Ba6Pt2Au in P-31m by r²SCAN => lattice parameter a 8.034 angstrom, unit-cell parameter c 7.671 angstrom
Tl2PbZrSe4 in C2/c, Hf substituting for Zr, 1 in 4 by vdW-DF3-opt2 (remark: doubtful: it includes the strain energy of another functional's geometry) => substitution energy E_sub 0.1 eV
NiAu2Zn in P4/mmm, neutral N interstitial, 32-atom cell by GGA-PBEsol => density of states N(E) averaged over approximately EF ± 0.4 eV 0.419 states/eV per atom
Y6Ge2BiTe3 in C2/m, neutral Bi-on-Te antisite (site 1 of 2), 36-atom cell by HSE => density of states N(E) averaged over approximately EF ± 0.4 eV 0.162 states/eV per atom
RbGaP in C2/m by GGA-PBEsol => average volume per atom 25 Å³ per atom
La3Pd2Sn4 in C2/m, Lu-for-La substitution (8-fold site), sublattice concentration 1/12 by r²SCAN => lattice parameter a 11.66 angstrom, lattice constant b 4.688 angstrom, unit-cell parameter c 8.984 angstrom, mean distance between the dopant and its 8 nearest neighbours 3.356 angstrom, volume change per atom -0.948 %
Ti3NSe in Cmcm, Br-for-Se substitution, sublattice concentration 1/6 by r²SCAN => substitution energy E_sub 2.1 eV
La3Sb in Pm-3m, neutral Sb interstitial, 32-atom cell by r²SCAN => max. displacement of host atoms 1.318 angstrom
zircon lutetium orthovanadate (100), 3.5-Å-thick slab by HSE => EA 3.1 eV
TaPd in P4/nmm, (100) surface, 6.6 Å film by rVV10 (remark: doubtful: it includes the strain energy of another functional's geometry) => surface energy σ 2.7 J/m²
SrIn2SnO6 in R3, Ba-for-Sr substitution, sublattice concentration 1/4 by mBEEF (remark: doubtful: it includes the strain energy of another functional's geometry) => substitution energy E_sub 0.5 eV
Cs2AuSb in Cmcm, Te-for-Sb substitution, sublattice concentration 1/8 by DFT-LDA (remark: doubtful: it includes the strain energy of another functional's geometry) => substitution energy E_sub -0.1 eV
KHfO3 in C2/m by r²SCAN => Hill-averaged shear modulus GH 49.63 GPa, aggregate Young's modulus Y (VRH) 129.9 GPa, Voigt-Reuss-Hill Poisson ratio ν_VRH 0.309, longitudinal sound velocity vl (polycrystalline) 5.373 km s⁻¹, transverse sound velocity vt of the polycrystalline aggregate 2.824 km s⁻¹, Debye temperature from elastic constants 388.5 K
Hf3Zr3CN5 in P3m1, neutral Hf monovacancy (site 1 of 3), simulation box of 36 atoms by HSE => density of states N(E) averaged over approximately EF ± 0.4 eV 0.203 states/eV per atom
Sc8P2TeSeS4 in C2/m by r²SCAN => density of states N(E) averaged over approximately EF ± 0.4 eV 0.465 states/eV per atom, formation energy referenced to the Imma phases of Sc4PSeS2 and Sc4PTeS2 -11.62 meV/atom
Li2SnI4 in P-1, Ga-for-Sn substitution, sublattice concentration 1/5 by r²SCAN (remark: doubtful: the cells may differ in a second way, such as a distortion that only some of them made, so their differences needn't come from the stated change) => calculated largest spacing between adjacent energy levels near the Fermi level 1.899 eV, calculated energy separation between the highest filled and lowest empty states 0.000 eV
SnSi8C in Cm, neutral Si vacancy (site 7 of 8), 30-atom cell, from the pure elements by PET-MAD-S 1.6 (machine-learned potential) => defect formation energy 1.2 eV
Ir2Rh3Pt2 in P-1 by DFT-LDA => calculated band-gap energy 0.0 eV
Hf5ZrRu6 in Cmmm, neutral Hf vacancy (site 1 of 3), 36-atom cell by BEEF-vdW => density of states N(E) averaged over approximately EF ± 0.4 eV 0.310 states/eV per atom
HfZrS2Se2 in P2/m, Bi-for-Se substitution (next to 3 Zr), sublattice concentration 1/8 by HSE06+D3(BJ) => calculated energy separation between the highest filled and lowest empty states 0.000 eV
niobium arsenide in I41md, In-for-Nb substitution, sublattice concentration 1/18 by r2SCAN+SOC (remark: doubtful) => substitution energy E_sub 3.4 eV
MgRh2 in P63/mmc, (10-10) surface, 4.4 Å film by r²SCAN => ⟨dNN⟩ 2.580 angstrom, z_max − z_min of the slab's atomic positions 3.022 angstrom, shortest interatomic distance 2.394 angstrom
YMn2B2 (100) in I4/mmm, 5.1-Å-thick slab by DFT-LDA (remark: doubtful: it includes the strain energy of another functional's geometry) => surface energy σ 3.2 J/m²
NaPbIrH6 in F-43m, Pt-for-Ir substitution, sublattice concentration 1/4 by r²SCAN (remark: doubtful) => lattice parameter a 7.486 angstrom, volume change per atom 2.212 %